Computed values

Crystal; System; Method; Remark; Result
amorphous InGaZnO₄ (a-InGaZnO₄); Zn atom (bonded to 4 O at 1.91 to 2.13 Å), quenched structure 2, no defects; LAK on r2SCAN geometries; "such values missed their lab check; a learned potential made the glass"; C_Q(⁶⁷Zn) 33.7 MHz
a-In–Ga–Zn–O with cation ratio In:Ga:Zn = 5:1:6; "Zn atom (bonded to 4 O; 3.57 Å from the defect) at an O vacancy holding two H (charge +2; as one H on metal and a hydroxyl; the missing O was bonded to 2 In and 1 Ga; nearest metals Ga at 1.7 Å, In at 2.1 Å, Zn at 3.2 Å, In at 3.3 Å and Zn at 3.4 Å)"; r2SCAN; "such values missed their lab check; a learned potential made the glass"; "C_Q(⁶⁷Zn) -18.1 MHz; η (EFG) 0.30"
a-In–Ga–Zn–O with cation ratio In:Ga:Zn = 4:2:3; Zn atom (bonded to 4 O at 1.92 to 2.02 Å), quenched structure 4, no defects; r2SCAN with semicore states; "such values missed their lab check; a learned potential made the glass"; C_Q(⁶⁷Zn) 36.8 MHz
amorphous In-Ga-Zn oxide (In:Ga:Zn = 1:2:1); Zn atom (bonded to 4 O at 1.88 to 2.17 Å), defect-free, quenched sample 1; r2SCAN with semicore states; "such values missed their lab check; a learned potential made the glass"; C_Q(⁶⁷Zn) 25.4 MHz
amorphous Ga-Zn oxide (Ga:Zn = 1:2); "Zn atom (bonded to 4 O; 3.83 Å from the defect) at an O vacancy (charge 0; the missing O was bonded to 2 Ga and 1 Zn; nearest metals Ga at 1.5 Å, Ga at 1.6 Å, Zn at 2.0 Å, Zn at 2.7 Å and Zn at 3.6 Å)"; r2SCAN; "such values missed their lab check; a learned potential made the glass"; "C_Q(⁶⁷Zn) -22.3 MHz; η (EFG) 0.45"
amorphous In-Ga-Zn oxide (In:Ga:Zn = 1:1:2); "Zn atom (bonded to 4 O; 2.91 Å from the defect) at an O vacancy holding one H (charge -1; as H on metal; the missing O was bonded to 1 Ga and 2 Zn; nearest metals Zn at 1.6 Å, Zn at 1.9 Å, Ga at 2.0 Å, Zn at 2.9 Å and Ga at 3.3 Å)"; LAK on r2SCAN geometries; "such values missed their lab check; a learned potential made the glass; it may ionize in a larger cell; metals trap two of the electrons, and in HSE06 such forms are almost never as stable as charge +1"; C_Q(⁶⁷Zn) -26.6 MHz
amorphous In-Ga-Zn oxide (In:Ga:Zn = 1:1:4); "Zn atom (bonded to 4 O; 3.45 Å from the defect) at an O vacancy (charge 0; the missing O was bonded to 1 In, 1 Ga and 1 Zn; nearest metals In at 1.1 Å, Zn at 1.8 Å, Ga at 2.9 Å, Zn at 3.1 Å and Zn at 3.3 Å)"; r2SCAN; "such values missed their lab check; a learned potential made the glass"; "C_Q(⁶⁷Zn) 26.2 MHz; η (EFG) 0.29"
amorphous GaZnO_x (Ga/Zn = 1/5); "Zn atom (bonded to 4 O; 2.67 Å from the defect) at interstitial H (charge +1; as a hydroxyl; nearest metals Zn at 2.4 Å, Zn at 2.6 Å, Zn at 2.6 Å, Zn at 2.6 Å and Zn at 2.7 Å)"; LAK on r2SCAN geometries; "such values missed their lab check; a learned potential made the glass"; C_Q(⁶⁷Zn) -28.2 MHz
amorphous In-Zn oxide (In:Zn = 1:5); "Zn atom (bonded to 4 O; 1.91 Å from the defect) at an O vacancy (charge +2; the missing O was bonded to 4 Zn; nearest metals Zn at 1.9 Å, Zn at 2.0 Å, Zn at 2.1 Å, Zn at 2.5 Å and Zn at 2.9 Å)"; r2SCAN; "such values missed their lab check; a learned potential made the glass"; "C_Q(⁶⁷Zn) 20.8 MHz; η (EFG) 0.88"
amorphous InZnO_x (In/Zn = 1/1); Zn atom (bonded to 5 O at 1.93 to 2.24 Å), quenched structure 3, no defects; r2SCAN with semicore states; "such values missed their lab check; a learned potential made the glass"; C_Q(⁶⁷Zn) -15.5 MHz
a-In–Ga–Zn–O with cation ratio In:Ga:Zn = 1:3:2; "Zn atom (bonded to 4 O; 2.44 Å from the defect) at interstitial H (charge -1; as H on metal; nearest metals Zn at 1.7 Å, Zn at 1.7 Å, Zn at 2.4 Å, Zn at 3.1 Å and In at 3.1 Å)"; r2SCAN; "such values missed their lab check; a learned potential made the glass; usually not the lowest form at this charge"; "C_Q(⁶⁷Zn) 16.1 MHz; η (EFG) 0.38"
a-In–Ga–Zn–O with cation ratio In:Ga:Zn = 3:1:1; Zn atom (bonded to 4 O at 1.90 to 2.13 Å), quenched structure 3, no defects; LAK on r2SCAN geometries; "such values missed their lab check; a learned potential made the glass; the sign means little, as η is near 1"; C_Q(⁶⁷Zn) 33.3 MHz